DFT results

a Ga dangling bond (backed by three N) near the interface of Al2O3 on Al0.25Ga0.75N(0001), 0.9 Å into the Al0.25Ga0.75N from interface 1, the Ga face, (0001), of Al0.25Ga0.75N against Al2O3, total charge 0, reaction: Ga• + H2O → Ga-OH + H by HISS + transition-state theory with a kT/h prefactor (remark: one path at one site in one model; the released atom ends up bonded, not free; not checked against measurements) => log10 k_r (s⁻¹, ZPE-corrected, T = 125 °C) 6.4, log10 k_r (s⁻¹, ZPE-corrected, T = 400 °C) 9.3
a regular O atom near the interface of amorphous Al2O3 on β-Ga2O3(-201), 5.0 Å into the amorphous Al2O3 from interface 1, total charge +1, reaction: O-H → H on another O, sought towards the channel's middle by HSE06 + transition-state theory with a kT/h prefactor (remark: one path at one site in one model; the products have a lower arrangement; not checked against measurements) => log10 k_r (s⁻¹, ZPE-corrected, T = 125 °C) 7.4, log10 k_r (s⁻¹, ZPE-corrected, T = 400 °C) 9.9
regular Si-O bond near the interface of HfO2/SiO2 on Si0.75Ge0.25(001) strained to Si, 0.5 Å into the amorphous SiO2 from interface 1, the upper (001) face of Si0.75Ge0.25 against SiO2, total charge 0, reaction: Si-O + NH3 → Si-NH2 + H-O by r2SCAN+rVV10 + transition-state theory with a kT/h prefactor (remark: one path at one site in one model; the products have a lower arrangement; not checked against measurements) => log10 k_r (s⁻¹, ZPE-corrected, T = 125 °C) 8.9, log10 k_r (s⁻¹, ZPE-corrected, T = 400 °C) 10.7
dangling bond on a Ga atom back-bonded to two As and one O, near the interface between Al₂O₃ and GaAs(001) terminated by Ga, 0.5 Å into the GaAs from interface 2, the lower cation-terminated (001) face of GaAs against Al2O3, total charge 0, reaction: Ga• + HF → Ga-F + H by HSE06 + transition-state theory with a kT/h prefactor (remark: one path at one site in one model; the released atom ends up bonded, not free; not checked against measurements) => log10 k_r (s⁻¹, ZPE-corrected, T = 125 °C) -4.0, log10 k_r (s⁻¹, ZPE-corrected, T = 400 °C) 3.2
unsaturated bond on a C atom bonded to three Si atoms, close to the interface of SiO₂ on the polar faces of 4H-SiC, model 3, 0.8 Å into the 4H-SiC from interface 2, the C face, (000-1), of 4H-SiC against SiO2, total charge 0, reaction: C• + H2 → C-H + H by HSE06 + transition-state theory with a kT/h prefactor (remark: one path at one site in one model; this method missed its lab check) => log10 k_r (s⁻¹, ZPE-corrected, T = 125 °C) 10.8, log10 k_r (s⁻¹, ZPE-corrected, T = 400 °C) 11.9
a Ge dangling bond (backed by two Si and one Ge) near the interface of SiO2 on relaxed Si0.25Ge0.75(001), 0.9 Å into the Si0.25Ge0.75 from interface 1, total charge +1, reaction: Ge-H + H on an anion → bare Ge + H2 by HSE06 + transition-state theory with a kT/h prefactor (remark: one path at one site in one model; this method missed its lab check) => log10 k_r (s⁻¹, ZPE-corrected, T = 125 °C) 6.6, log10 k_r (s⁻¹, ZPE-corrected, T = 400 °C) 9.4
near-interface Si dangling bond with three O back-bonds at SiO₂/Si-strained Si₀.₇₅Ge₀.₂₅(001), 3.6 Å into the amorphous SiO2 from interface 2, total charge 0, reaction: Si-H + H2O → Si-OH + H2 by HISS + transition-state theory with a kT/h prefactor (remark: one path at one site in one model; an end point may not be fully relaxed; the products have a lower arrangement; not checked against measurements) => log10 k_r (s⁻¹, ZPE-corrected, T = 125 °C) -14.1, log10 k_r (s⁻¹, ZPE-corrected, T = 400 °C) -2.9
•N=Si2 center near the Si₃N₄ interface with polar GaN surfaces, 2.4 Å into the amorphous Si3N4 from interface 2, the N face, (000-1), of GaN against Si3N4, total charge 0, reaction: N-H + H′2 → N-H′ + HH′ by HISS + transition-state theory with a kT/h prefactor (remark: one path at one site in one model; an end point may not be fully relaxed; more than one step, with one saddle converged; not checked against measurements) => log10 k_r (s⁻¹, ZPE-corrected, T = 125 °C) -2.2, log10 k_r (s⁻¹, ZPE-corrected, T = 400 °C) 4.2
a regular O atom near the interface of amorphous HfO2 on amorphous InGa3Zn2O8, 3.4 Å into the amorphous HfO2 from interface 1, total charge +1, reaction: O-H → H on another O, sought towards the channel's middle by HISS + transition-state theory with a kT/h prefactor (remark: one path at one site in one model; an end point may not be fully relaxed; may include a change elsewhere in the stack; the path dips below its end; not checked against measurements) => log10 k_r (s⁻¹, ZPE-corrected, T = 125 °C) 3.1, log10 k_r (s⁻¹, ZPE-corrected, T = 400 °C) 7.3
threefold-coordinated Ge with two O and one Ge neighbours and an unpaired dangling bond, near the GeO₂/Ge(001) interface (model 2), 1.1 Å into the amorphous GeO2 from interface 1, total charge 0, reaction: Ge• + HF → Ge-F + H by LC-ωPBE + transition-state theory with a kT/h prefactor (remark: one path at one site in one model; a route with other bond changes is lower; an end point may not be fully relaxed; more than one step, with one saddle converged; not checked against measurements) => log10 k_r (s⁻¹, ZPE-corrected, T = 125 °C) -1.2, log10 k_r (s⁻¹, ZPE-corrected, T = 400 °C) 4.8
an O vacancy near the interface of amorphous Al2O3 on amorphous InGa3Zn2O8, 1.3 Å into the amorphous Al2O3 from interface 2, total charge +2, reaction: H in the O vacancy + H on a nearby anion → the vacancy + H2 by HISS + transition-state theory with a kT/h prefactor (remark: one path at one site in one model; not checked against measurements) => log10 k_r (s⁻¹, ZPE-corrected, T = 125 °C) 6.6, log10 k_r (s⁻¹, ZPE-corrected, T = 400 °C) 9.4
O vacancy in the interfacial region of orthorhombic Hf₀.₅Zr₀.₅O₂(100) on amorphous SiO₂, 5.0 Å into the amorphous SiO2 from interface 1, total charge 0, reaction: Si-Si + H2O → Si-OH + H-Si by r2SCAN + transition-state theory with a kT/h prefactor (remark: one path at one site in one model; may include a change elsewhere in the stack; the products have a lower arrangement; not checked against measurements) => log10 k_r (s⁻¹, ZPE-corrected, T = 125 °C) -19.4, log10 k_r (s⁻¹, ZPE-corrected, T = 400 °C) -6.0